{"compound": "beta-Ga2O3", "space_group": "C2/m, No. 12", "system": "Se substitutional on O, on the 4i site with 3 Ga neighbours at a mean 1.91 Å", "method": "DD-RSH-CAM", "remark": "this charge state isn't settled", "nearest-neighbor Se-Ga distance (charge state 0) [Å]": 2.28, "Se dopant offset from the lattice site at q = 0 [Å]": 0.54}